DFT results

[phonons alone in r²SCAN, at 300 K] tetragonal Be3Pt4 (I4/mmm, tetragonal): electron MFP at 300 K from r²SCAN = 20.5 nm
[phonons alone in r²SCAN, at 300 K] hexagonal CHfInTi (P6_3mc, hexagonal): electron MFP at 300 K from r²SCAN = 16.9 nm
[phonons alone in r²SCAN, at 300 K] tetragonal Ge3IrLa (I4mm, tetragonal): electron MFP at 300 K from r²SCAN = 9.2 nm
[phonons alone in r²SCAN, at 300 K] tetragonal LaNiOP (P4/nmm, tetragonal): electron MFP at 300 K from r²SCAN = 3.7 nm
[phonons alone in r²SCAN, at 300 K] orthorhombic B2HfTcTi (Pmc2_1, orthorhombic): electron MFP at 300 K from r²SCAN = 16.8 nm
[phonons alone in r²SCAN, at 300 K] trigonal SeTeZr (P-3m1, trigonal): electron MFP at 300 K from r²SCAN = 5.1 nm
[phonons alone in r²SCAN, at 300 K] tetragonal ordered Zr0.5Ti1.5As (I4/mmm, tetragonal): electron MFP at 300 K from r²SCAN = 6.2 nm
[phonons alone in r²SCAN, at 300 K] rhombohedral B4Hf3Hg (R-3m, rhombohedral): electron MFP at 300 K from r²SCAN = 10.4 nm